At the r2SCAN-D4/SMD//B3LYP-D4 level, the aqueous oxidation of the Ge-Ge bond of GeH2(GeH3)-GeH3 (a cluster model of germanium) by H2O2 with HF (+3 explicit H2O, [preassociated etchant] = 1 M, one-step oxidation) (remark: this method missed its lab check) shows a Gibbs free energy of the reactant complex relative to the separated reactants at 25 °C of 21.7 kJ/mol, a Gibbs energy of the transition state relative to the separated reactants (2 Ge-O bonds form, Ge-Ge breaks, O-O breaks and H transfer, 25 °C) of 107.5 kJ/mol and a Gibbs free energy change from the separated reactants to the product complex at 25 °C of -331.6 kJ/mol. At the r2SCAN-D4/SMD//B3LYP-D4 level, the reaction of HCl with Al(OH)$_2$(H$_2$O)–OAl(OH)$_2$(H$_2$O) (model compound for Al$_2$O$_3$) that cleaves the Al–O linkage in aqueous solution (via initial addition of the incoming ligand to the metal, 1 M etchant as a preformed complex, 3 added explicit waters) (remark: this method missed its lab check; includes the metal's uptake of water; the metal may hold too few waters; forms with a further bridge, which can be much lower, were left out) shows a Gibbs free energy of the reactant complex relative to the separated reactants at 25 °C of -53.8 kJ/mol, a ΔG‡(TS1) vs. separated reactants (Al–Cl formation, 25 °C) of -12.8 kJ/mol, a Gibbs free energy of the intermediate (bond intact, new non-water ligand on the metal) relative to the separated reactants at 25 °C of -32.2 kJ/mol, a Gibbs free energy change ΔG on going from the separated reactants to the second TS (Al–O scission) at 25 °C of 4.5 kJ/mol and a Gibbs free energy change from the separated reactants to the product complex at 25 °C of -19.9 kJ/mol. At the ωB97M-V/SMD//B3LYP-D4 level, the aqueous oxidation of the Si-Si bond of SiH2(OH)-Si(SiH3)2GeH3 (a cluster model of SiGe) by HO2⁻ (with 3 extra water molecules treated explicitly, 1 mol L⁻¹ etchant, oxidation via a multistep mechanism) (remark: this method missed its lab check) shows a Gibbs free energy of the reactant complex relative to the separated reactants at 25 °C of -7.5 kJ/mol, a ΔG‡(TS1) vs. separated reactants (Si–O formation, 25 °C) of 16.7 kJ/mol, a free energy ΔG of the reaction intermediate referenced to infinitely separated reactants (adduct, 25 °C) of -2.9 kJ/mol, a free energy of the second transition state (Si–O bond forming, Si–Si and O–O bonds breaking, hydrogen transfer) with respect to the isolated reactants at 25 °C of 7.4 kJ/mol and a Gibbs free energy change from the separated reactants to the product complex at 25 °C of -513.1 kJ/mol. According to PBE0-D3(BJ)/SMD//B3LYP-D4, the Si–F bond-breaking reaction of Si(SiH$_3$)$_3$–F, a cluster model for Si following halogen-based etching, with OH⁻(aq) (4 additional explicit water molecules, 1 M etchant, associative mechanism) (remark: this method missed its lab check) has a Gibbs free energy of the reactant complex relative to the separated reactants at 25 °C of 19.7 kJ/mol, a free energy ΔG of the reaction intermediate referenced to infinitely separated reactants (adduct, 25 °C) of -14.1 kJ/mol, a Gibbs free energy change ΔG on going from the separated reactants to the second TS (Si–F scission) at 25 °C of 6.2 kJ/mol and a Gibbs free energy change from the separated reactants to the product complex at 25 °C of -38.1 kJ/mol. According to r2SCAN-D4/SMD//B3LYP-D4, the combined attack of HF and H$_3$O⁺ in aqueous solution that cleaves the Si–N bond at a Si(NH$_2$)-NH vertex of the Si$_4$(NH)$_6$ cage (silicon nitride cluster model, H on the other vertices) (3 additional explicit water molecules, 1 M preassociated etchant, direct pathway without adduct formation) (remark: this method missed its lab check) has a Gibbs free energy of the reactant complex relative to the separated reactants at 25 °C of -30.8 kJ/mol, a Gibbs free energy of the transition state (Si–F formation, Si–N cleavage, 2 H transfers) relative to the separated reactants at 25 °C of -19.5 kJ/mol and a Gibbs free energy change from the separated reactants to the product complex at 25 °C of -188.7 kJ/mol. At the ωB97M-V/SMD//B3LYP-D4 level, the aqueous reaction Si(NH$_2$)(OH)$_2$-NHSiH$_3$ + F⁻ (Si–N cleavage, SiN_x cluster model) (3 additional explicit water molecules, 1 M etchant, associative mechanism) (remark: this method missed its lab check) shows a Gibbs free energy of the reactant complex relative to the separated reactants at 25 °C of 21.1 kJ/mol, a ΔG‡(TS1) vs. separated reactants (Si–F formation, 25 °C) of 40.9 kJ/mol, a Gibbs free energy of the first intermediate (adduct) relative to the separated reactants at 25 °C of 34.2 kJ/mol, a TS2 free energy referenced to the free reactants (H-transfer step, T = 25 °C) of 69.2 kJ/mol, a Gibbs free energy of the second intermediate (adduct) relative to the separated reactants at 25 °C of 57.5 kJ/mol and a TS3 free energy referenced to the free reactants (H transfer, 25 °C) of 62.5 kJ/mol. According to ωB97M-V/SMD//B3LYP-D4, aqueous-phase Si–H hydrolysis of SiHF$_2$-H by H2O (extra explicit H2O: 3, medium: pure water, mechanism: associative) (remark: this method missed its lab check) has a Gibbs free energy of the reactant complex relative to the separated reactants at 25 °C of 22.6 kJ/mol, a first transition-state free energy with respect to infinitely separated reactants (silicon–oxygen bond formation and hydrogen transfer, 25 °C) of 51.3 kJ/mol, a Gibbs energy change from the separated reactants to transition state 2 (Si–H bond scission accompanied by hydrogen transfer) at 25 °C of 66.2 kJ/mol and a Gibbs free energy change from the separated reactants to the product complex at 25 °C of -81.2 kJ/mol. At the r2SCAN-D4/SMD//B3LYP-D4 level, the wet-etch step in which aqueous OH⁻ breaks the Si-C bond of the SiCN cluster model Si(NH$_2$)$_3$-CH$_2$SiH$_3$ (3 additional explicit water molecules, 1 M etchant, associative mechanism) (remark: this method missed its lab check) shows a Gibbs free energy of the reactant complex relative to the separated reactants at 25 °C of 22.2 kJ/mol, a ΔG‡(TS1) vs. separated reactants (Si–O formation, 25 °C) of 64.0 kJ/mol, a free energy ΔG of the reaction intermediate referenced to infinitely separated reactants (adduct, 25 °C) of 42.7 kJ/mol, a relative free energy of TS2 at 25 °C (Si-C cleavage and H transfer, separated reactants taken as zero) of 98.6 kJ/mol and a Gibbs free energy change from the separated reactants to the product complex at 25 °C of -83.4 kJ/mol. According to ωB97M-V/C-PCM//B3LYP-D4, the cleavage of the Zn–O bond of the Zn(OH)(H$_2$O)$_2$–OSn(OH)$_3$ cluster by HF in aqueous solution (model of In, Ga, Zn or Sn oxide, e.g. IGZO or ITO) (extra explicit waters: 3, etchant: 1 M, path: new group binds to the metal first) (remark: this method missed its lab check; includes the metal's uptake of water; the metal may hold too few waters; forms with a further bridge, which can be much lower, were left out) has a Gibbs free energy of the reactant complex relative to the separated reactants at 25 °C of -100.7 kJ/mol, a ΔG‡(TS1) vs. separated reactants (Zn–F formation, 25 °C) of -88.1 kJ/mol, a Gibbs free energy of the intermediate (bond intact, new non-water ligand on the metal) relative to the separated reactants at 25 °C of -120.2 kJ/mol, a Gibbs free energy change ΔG on going from the separated reactants to the second TS (Zn–O scission) at 25 °C of -70.3 kJ/mol and a Gibbs free energy change from the separated reactants to the product complex at 25 °C of -89.0 kJ/mol. At the PBE0-D3(BJ)/SMD//B3LYP-D4 level, the aqueous cleavage of the Ge-Ge bond of Ge(GeH3)2(OH)-GeH3 (a cluster model of germanium) by OH⁻ (3 further explicit waters, etchant at 1 mol/L, associative path) (remark: this method missed its lab check) shows a Gibbs free energy of the reactant complex relative to the separated reactants at 25 °C of 7.8 kJ/mol, a first transition-state free energy with respect to infinitely separated reactants (germanium–oxygen bond formation and hydrogen transfer, 25 °C) of 36.8 kJ/mol, a Gibbs free energy of the first intermediate (adduct) relative to the separated reactants at 25 °C of 37.8 kJ/mol, a free energy of the second transition state (Ge–Ge bond breaking) with respect to the isolated reactants at 25 °C of 68.4 kJ/mol, a Gibbs energy of the 2nd intermediate with respect to the infinitely separated reactants at 25 °C (bond ruptured, new group attached to the centre) of 57.3 kJ/mol and a TS3 free energy referenced to the free reactants (H transfer, 25 °C) of 83.1 kJ/mol. At the LC-ωPBE-D3(BJ)/SMD//B3LYP-D4 level, the aqueous cleavage of the Si-O bond of Si(OH)2-O in the ring Si(OH)2O(Si(OH)2O)2 (a cluster model of strained SiO2) by HF with H3O⁺ (3 further explicit waters, etchant at 1 mol/L, its parts already together, associative path) (remark: this method missed its lab check) shows a Gibbs free energy of the reactant complex relative to the separated reactants at 25 °C of 19.2 kJ/mol, a first transition-state free energy with respect to infinitely separated reactants (silicon–fluorine bond formation and hydrogen transfer, 25 °C) of 53.5 kJ/mol, a Gibbs free energy of the first intermediate (adduct) relative to the separated reactants at 25 °C of 37.3 kJ/mol, a Gibbs free energy of the second intermediate (adduct) relative to the separated reactants at 25 °C of 42.9 kJ/mol, a ΔG‡ for Si-O bond cleavage via TS3 measured from the separated reactants at 25 °C of 43.9 kJ/mol and a Gibbs free energy change from the separated reactants to the product complex at 25 °C of 6.1 kJ/mol. At the LC-ωPBE-D3(BJ)/SMD//B3LYP-D4 level, the aqueous cleavage of the Si-H bond of Si(OSiH3)3-H (a cluster model of silicon's native oxide) by OH⁻ with N(CH3)4⁺ (3 additional explicit water molecules, 1 M preassociated etchant, associative pathway) (remark: this method missed its lab check) shows a Gibbs free energy of the reactant complex relative to the separated reactants at 25 °C of 33.1 kJ/mol, a ΔG‡(TS1) vs. separated reactants (Si–O formation, 25 °C) of 49.1 kJ/mol, a Gibbs free energy of the first intermediate (adduct) relative to the separated reactants at 25 °C of -4.6 kJ/mol, a Gibbs free energy change ΔG on going from the separated reactants to the second TS (Si–H scission) at 25 °C of 43.9 kJ/mol, a Gibbs energy of the 2nd intermediate with respect to the infinitely separated reactants at 25 °C (bond ruptured, new group attached to the centre) of 17.2 kJ/mol and a TS3 free energy referenced to the free reactants (H transfer, 25 °C) of 36.1 kJ/mol. At the ωB97M-V/SMD//B3LYP-D4 level, the breaking of the zinc–oxygen bond by aqueous H$_2$PO$_4$⁻ in the Zn(OH)(H$_2$O)$_2$–OZn(OH)(H$_2$O)$_2$ cluster model of indium, gallium, zinc or tin oxide (for example IGZO or ITO) (extra explicit waters: 3, etchant: 1 M, path: new group binds to the metal first) (remark: this method missed its lab check; includes the metal's uptake of water; the metal may hold too few waters; forms with a further bridge, which can be much lower, were left out) shows a Gibbs free energy of the reactant complex relative to the separated reactants at 25 °C of -24.8 kJ/mol, a ΔG‡(TS1) vs. separated reactants (Zn–O formation, 25 °C) of -12.1 kJ/mol, a Gibbs free energy of the first intermediate (bond intact, new non-water ligand on the metal) relative to the separated reactants at 25 °C of -43.2 kJ/mol, a Gibbs energy of the 2nd intermediate with respect to the infinitely separated reactants at 25 °C (bond retained, new group other than water coordinated to the metal) of -43.9 kJ/mol, a ΔG‡ for Zn-O bond cleavage via TS3 measured from the separated reactants at 25 °C of -15.2 kJ/mol and a Gibbs free energy change from the separated reactants to the product complex at 25 °C of -30.1 kJ/mol. According to r2SCAN-D4/SMD//B3LYP-D4, the aqueous cleavage of the Si-H bond of SiH(SiH3)2-H (a cluster model of silicon) by H2F3⁻ (3 further explicit waters, etchant at 1 mol/L, associative path) (remark: this method missed its lab check) has a Gibbs free energy of the reactant complex relative to the separated reactants at 25 °C of 28.6 kJ/mol, a Gibbs energy change at 25 °C on going from the separated reactants to transition state 1 (Si-F formation accompanied by 2 H transfers) of 65.3 kJ/mol, a free energy ΔG of the reaction intermediate referenced to infinitely separated reactants (adduct, 25 °C) of 62.4 kJ/mol, a free-energy change at 25 °C on going from the separated reactants to the second transition state (in which Si–H breaks and 2 H transfers occur) of 64.1 kJ/mol and a Gibbs free energy change from the separated reactants to the product complex at 25 °C of -36.0 kJ/mol. According to ωB97M-V/C-PCM//B3LYP-D4, the oxidative attack of H$_2$O$_2$ on the Si–Si bond of the SiGe model cluster SiH$_2$(OH)-Si(SiH$_3$)(GeH$_3$)$_2$ in aqueous solution (with 3 extra water molecules treated explicitly, 1 mol L⁻¹ etchant, oxidation via a multistep mechanism) (remark: this method missed its lab check) has a Gibbs free energy of the reactant complex relative to the separated reactants at 25 °C of 29.5 kJ/mol, a Gibbs free energy of the first intermediate (adduct) relative to the separated reactants at 25 °C of 86.4 kJ/mol, a Gibbs free energy of the second intermediate (adduct) relative to the separated reactants at 25 °C of 41.5 kJ/mol, a Gibbs energy of the third transition state relative to the separated reactants (Si-O forms, Si-Si breaks, O-O breaks and H transfer, 25 °C) of 85.1 kJ/mol and a Gibbs free energy change from the separated reactants to the product complex at 25 °C of -478.7 kJ/mol. At the ωB97M-V/SMD//B3LYP-D4 level, Si–O bond cleavage in Si(OSiH$_3$)$_2$(OH)-OSiH$_3$ (a cluster model of SiO$_2$) by H$_2$O$_2$ in aqueous solution with the reagent's O–O bond left intact (3 additional explicit water molecules, 1 M etchant, associative mechanism) (remark: this method missed its lab check) shows a Gibbs free energy of the reactant complex relative to the separated reactants at 25 °C of 25.4 kJ/mol, a Gibbs free energy of the first intermediate (adduct) relative to the separated reactants at 25 °C of 74.0 kJ/mol, a TS2 free energy referenced to the free reactants (H-transfer step, T = 25 °C) of 84.6 kJ/mol, a Gibbs free energy of the second intermediate (adduct) relative to the separated reactants at 25 °C of 81.1 kJ/mol, a ΔG‡ for Si-O bond cleavage via TS3 measured from the separated reactants at 25 °C of 84.4 kJ/mol and a Gibbs free energy change from the separated reactants to the product complex at 25 °C of 46.6 kJ/mol. According to r2SCAN-D4/SMD//B3LYP-D4, the aqueous cleavage of the Zr-O bond of Zr(OH)2F-OZr(OH)3 (a cluster model of ZrO2) by acid hydrolysis with H3O⁺ (3 further explicit waters, etchant at 1 mol/L, hydrolysis) (remark: this method missed its lab check; includes the metal's uptake of water; the metal may hold too few waters; forms with a further bridge, which can be much lower, were left out) has a Gibbs free energy of the reactant complex relative to the separated reactants at 25 °C of -103.7 kJ/mol, a ΔG‡ (Zr–O cleavage, 25 °C, vs. separated reactants) of -49.6 kJ/mol and a Gibbs free energy change from the separated reactants to the product complex at 25 °C of -74.1 kJ/mol. According to ωB97M-V/C-PCM//B3LYP-D4, the aqueous cleavage of the Si-N bond of Si(OSiH3)2(OH)-NHSiH3 (a cluster model of silicon oxynitride) by HF (3 further explicit waters, etchant at 1 mol/L, associative path) (remark: this method missed its lab check) has a Gibbs free energy of the reactant complex relative to the separated reactants at 25 °C of 32.2 kJ/mol, a first transition-state free energy with respect to infinitely separated reactants (silicon–fluorine bond formation and hydrogen transfer, 25 °C) of 61.0 kJ/mol, a Gibbs free energy of the first intermediate (adduct) relative to the separated reactants at 25 °C of 54.5 kJ/mol, a Gibbs free energy of the second intermediate (adduct) relative to the separated reactants at 25 °C of 3.7 kJ/mol, a ΔG‡ for Si-N bond cleavage via TS3 measured from the separated reactants at 25 °C of -0.1 kJ/mol and a Gibbs free energy change from the separated reactants to the product complex at 25 °C of -13.3 kJ/mol. According to r2SCAN-D4/SMD//B3LYP-D4, the aqueous cleavage of the Si-O bond of Si(CH2Cl)(OH)2-OSiH3 (a cluster model of a low-k film or a silane's monolayer) by F⁻ (3 additional explicit water molecules, 1 M etchant, associative mechanism) (remark: this method missed its lab check) has a Gibbs free energy of the reactant complex relative to the separated reactants at 25 °C of 4.3 kJ/mol, a ΔG‡(TS1) vs. separated reactants (Si–F formation, 25 °C) of 33.8 kJ/mol, a free energy ΔG of the reaction intermediate referenced to infinitely separated reactants (adduct, 25 °C) of 27.9 kJ/mol, a Gibbs free energy change ΔG on going from the separated reactants to the second TS (Si–O scission) at 25 °C of 52.4 kJ/mol and a Gibbs free energy change from the separated reactants to the product complex at 25 °C of 23.3 kJ/mol. According to ωB97M-V/C-PCM//B3LYP-D4, the aqueous cleavage of the Ti-N bond of Ti(NH2)3-NHTi(NH2)3 (a cluster model of a nitrogen-rich nitride of Ti) by acid hydrolysis with H3O⁺ (hydrolytic pathway, 1 M etchant, 3 added explicit waters) (remark: this method missed its lab check; includes the metal's uptake of water; the metal may hold too few waters; forms with a further bridge, which can be much lower, were left out) has a Gibbs free energy of the reactant complex relative to the separated reactants at 25 °C of -430.5 kJ/mol, a ΔG‡ (Ti–N cleavage, 25 °C, vs. separated reactants) of -384.5 kJ/mol and a Gibbs free energy change from the separated reactants to the product complex at 25 °C of -407.5 kJ/mol. At the DLPNO-CCSD(T)/CBS//B3LYP-D4 plus ωB97M-V/SMD solvation level, the Ga-As bond-breaking step in wet etching of GaAs (modeled by the Ga(OH)$_2$(H$_2$O)-AsH$_2$ cluster) by liquid water (no further explicit waters, etchant at 1 mol/L, hydrolysis) (remark: this method missed its lab check; includes the metal's uptake of water; the metal may hold too few waters) shows a Gibbs free energy of the reactant complex relative to the separated reactants at 25 °C of 10.8 kJ/mol, a Gibbs energy of the first transition state relative to the separated reactants (2 H transfers, 25 °C) of 107.4 kJ/mol, a free energy ΔG of the uncleaved intermediate (no group other than water added to the metal) measured from the separate reactants at 25 °C of 31.4 kJ/mol and a Gibbs free energy change from the separated reactants to the product complex at 25 °C of 20.2 kJ/mol. At the PBE0-D3(BJ)/SMD//B3LYP-D4 level, Ge–S oxidation by H$_2$O$_2$(aq) in GeS$_2$ modeled as the GeH$_2$(OH)-SGeH$_3$ cluster (with 3 extra water molecules treated explicitly, 1 mol L⁻¹ etchant, oxidation via a multistep mechanism) (remark: this method missed its lab check) shows a Gibbs free energy of the reactant complex relative to the separated reactants at 25 °C of 19.8 kJ/mol, a Gibbs energy of the first transition state relative to the separated reactants (S-O forms, O-O breaks and 2 H transfers, 25 °C) of 135.2 kJ/mol, a Gibbs energy of the first intermediate relative to the separated reactants (with the bond whole after the oxidant has split, 25 °C) of -77.9 kJ/mol, a ΔG(TS2, 2 H transfers) vs. separated reactants at 25 °C of -83.0 kJ/mol, a Gibbs energy of the second intermediate relative to the separated reactants (with the bond whole after the oxidant has split, 25 °C) of -117.1 kJ/mol and a Gibbs energy of the third intermediate relative to the separated reactants (adduct after the oxidant has split, 25 °C) of -104.9 kJ/mol. At the LC-ωPBE-D3(BJ)/SMD//B3LYP-D4 level, Ge–Ge bond oxidation in GeH$_2$F-GeH$_3$ (a germanium cluster model) by H$_2$O$_2$ in aqueous solution (with 3 extra water molecules treated explicitly, 1 mol L⁻¹ etchant, oxidation via a multistep mechanism) (remark: this method missed its lab check) shows a Gibbs free energy of the reactant complex relative to the separated reactants at 25 °C of 27.2 kJ/mol, a free energy ΔG of the reaction intermediate referenced to infinitely separated reactants (adduct, 25 °C) of 69.9 kJ/mol, a Gibbs energy of the second transition state relative to the separated reactants (2 Ge-O bonds form, Ge-Ge breaks and O-O breaks, 25 °C) of 152.5 kJ/mol and a Gibbs free energy change from the separated reactants to the product complex at 25 °C of -342.3 kJ/mol. According to ωB97M-V/SMD//B3LYP-D4, the reaction of H$_3$PO$_4$ with GeH$_2$(SiH$_3$)–SiH$_3$ (model compound for SiGe) that cleaves the Ge–Si linkage in aqueous solution (reactants plus 3 explicit H2O, etchant conc. 1 M, direct non-adduct route) (remark: this method missed its lab check) has a Gibbs free energy of the reactant complex relative to the separated reactants at 25 °C of 30.4 kJ/mol, a Gibbs free energy of the transition state (Ge–O formation, Ge–Si cleavage, 3 H transfers) relative to the separated reactants at 25 °C of 186.0 kJ/mol and a Gibbs free energy change from the separated reactants to the product complex at 25 °C of 13.5 kJ/mol. At the LC-ωPBE-D3(BJ)/SMD//B3LYP-D4 level, the Ga(OH)$_2$(H$_2$O)-PH$_2$ + HO$_2$⁻ reaction in aqueous solution (Ga–P bond oxidation, GaP cluster model) (with 3 extra water molecules treated explicitly, 1 mol L⁻¹ etchant, oxidation via a multistep mechanism) (remark: this method missed its lab check; includes the metal's uptake of water; the metal may hold too few waters) shows a Gibbs free energy of the reactant complex relative to the separated reactants at 25 °C of -44.3 kJ/mol, a Gibbs energy of the first transition state relative to the separated reactants (P-O forms and O-O breaks, 25 °C) of 79.8 kJ/mol, a Gibbs energy of the first intermediate relative to the separated reactants (with the bond whole and no new group other than water on the metal after the oxidant has split, 25 °C) of -313.9 kJ/mol, a ΔG(TS2, 2 H transfers) vs. separated reactants at 25 °C of -314.2 kJ/mol, a Gibbs energy of the second intermediate relative to the separated reactants (with the bond whole and no new group other than water on the metal after the oxidant has split, 25 °C) of -384.6 kJ/mol and a Gibbs energy of the third transition state relative to the separated reactants (Ga-O forms, Ga-P breaks and 2 H transfers, 25 °C) of -322.2 kJ/mol. At the ωB97M-V/C-PCM//B3LYP-D4 level, the aqueous cleavage of the Si-O bond of Si(CH(CH3)2)(OH)2-OSiH3 (a cluster model of a low-k film or a silane's monolayer) by F⁻ (3 further explicit waters, etchant at 1 mol/L, associative path) (remark: this method missed its lab check) shows a Gibbs free energy of the reactant complex relative to the separated reactants at 25 °C of 15.9 kJ/mol, a ΔG‡(TS1) vs. separated reactants (Si–F formation, 25 °C) of 49.9 kJ/mol, a free energy ΔG of the reaction intermediate referenced to infinitely separated reactants (adduct, 25 °C) of 44.2 kJ/mol, a Gibbs free energy change ΔG on going from the separated reactants to the second TS (Si–O scission) at 25 °C of 67.6 kJ/mol and a Gibbs free energy change from the separated reactants to the product complex at 25 °C of 30.7 kJ/mol. According to ωB97M-V/SMD//B3LYP-D4, H$_2$SO$_4$-mediated water attack that cleaves the Si–O bond of Si(CH$_3$)(OH)$_2$-OSiH$_3$ (a molecular model of a low-κ organosilicate) in aqueous solution (3 additional explicit water molecules, 1 M preassociated etchant, associative pathway) (remark: this method missed its lab check) has a Gibbs free energy of the reactant complex relative to the separated reactants at 25 °C of 21.2 kJ/mol, a ΔG‡(TS1) vs. separated reactants (Si–O formation, 25 °C) of 70.8 kJ/mol, a Gibbs free energy of the first intermediate (adduct) relative to the separated reactants at 25 °C of 66.4 kJ/mol, a TS2 free energy referenced to the free reactants (H-transfer step, T = 25 °C) of 69.1 kJ/mol, a Gibbs free energy of the second intermediate (adduct) relative to the separated reactants at 25 °C of 67.6 kJ/mol and a Gibbs energy ΔG at 25 °C of transition state 3 (silicon–oxygen bond cleavage accompanied by hydrogen transfer) referenced to infinitely separated reactants of 76.3 kJ/mol. According to LC-ωPBE-D3(BJ)/SMD//B3LYP-D4, the aqueous Sc(OH)$_2$(H$_2$O)-NHSc(OH)$_2$(H$_2$O) + HF + H$_3$O⁺ reaction (Sc–N cleavage, ScN cluster model) (via initial addition of the incoming ligand to the metal, 1 M etchant as a preformed complex, 3 added explicit waters) (remark: this method missed its lab check; includes the metal's uptake of water; the metal may hold too few waters; forms with a further bridge, which can be much lower, were left out) has a Gibbs free energy of the reactant complex relative to the separated reactants at 25 °C of -150.0 kJ/mol, a ΔG‡(TS1) vs. separated reactants (Sc–F formation, 25 °C) of -107.9 kJ/mol, a Gibbs free energy of the intermediate (bond intact, new non-water ligand on the metal) relative to the separated reactants at 25 °C of -177.5 kJ/mol and a Gibbs free energy change from the separated reactants to the product complex at 25 °C of -203.7 kJ/mol. According to r2SCAN-D4/SMD//B3LYP-D4, the aqueous cleavage of the Si-N bond of SiF-NH at a corner of the cage Si4(NH)6, whose other corners bear H (a cluster model of silicon nitride) by H3PO4 (3 further explicit waters, etchant at 1 mol/L, associative path) (remark: this method missed its lab check) has a Gibbs free energy of the reactant complex relative to the separated reactants at 25 °C of -2.2 kJ/mol, a ΔG‡(TS1) vs. separated reactants (Si–O formation, 25 °C) of 22.0 kJ/mol, a Gibbs free energy of the first intermediate (adduct) relative to the separated reactants at 25 °C of -24.3 kJ/mol, a Gibbs free energy of the second intermediate (adduct) relative to the separated reactants at 25 °C of -30.1 kJ/mol and a Gibbs free energy change from the separated reactants to the product complex at 25 °C of -137.5 kJ/mol. According to LC-ωPBE-D3(BJ)/SMD//B3LYP-D4, the aqueous oxidation of the Si-Si bond of SiH2(OH)-Si(GeH3)3 (a cluster model of SiGe) by peracetic acid (3 further explicit waters, etchant at 1 mol/L, multistep oxidation) (remark: this method missed its lab check) has a Gibbs free energy of the reactant complex relative to the separated reactants at 25 °C of 19.6 kJ/mol, a free energy ΔG of the reaction intermediate referenced to infinitely separated reactants (adduct, 25 °C) of 66.6 kJ/mol, a G(TS2) − G(separated reactants) at 25 °C (TS2: Si–O formation, Si–Si and O–O cleavage) of 96.5 kJ/mol and a Gibbs free energy change from the separated reactants to the product complex at 25 °C of -483.7 kJ/mol. According to r2SCAN-D4/SMD//B3LYP-D4, the aqueous cleavage of the Si-N bond of Si(OH)3-NHBH2 (a cluster model of SiBN) by HF with H3O⁺ (3 further explicit waters, etchant at 1 mol/L, its parts already together, associative path) (remark: this method missed its lab check) has a Gibbs free energy of the reactant complex relative to the separated reactants at 25 °C of 22.2 kJ/mol, a Gibbs energy change at 25 °C on going from the separated reactants to transition state 1 (Si-F formation accompanied by 3 H transfers) of 57.6 kJ/mol, a Gibbs free energy of the first intermediate (adduct) relative to the separated reactants at 25 °C of 18.9 kJ/mol, a ΔG(TS2, 2 H transfers) vs. separated reactants at 25 °C of 56.8 kJ/mol, a Gibbs free energy of the second intermediate (adduct) relative to the separated reactants at 25 °C of 55.8 kJ/mol and a Gibbs free energy of the third intermediate (adduct) relative to the separated reactants at 25 °C of 22.9 kJ/mol. At the ωB97M-V/SMD//B3LYP-D4 level, the aqueous cleavage of the Ge-O bond of GeH2(GeH3)-OH (a cluster model of germanium) by F⁻ (3 further explicit waters, etchant at 1 mol/L, associative path) (remark: this method missed its lab check) shows a Gibbs free energy of the reactant complex relative to the separated reactants at 25 °C of 28.7 kJ/mol, a free energy ΔG of the reaction intermediate referenced to infinitely separated reactants (adduct, 25 °C) of 46.0 kJ/mol and a Gibbs free energy change from the separated reactants to the product complex at 25 °C of 34.7 kJ/mol.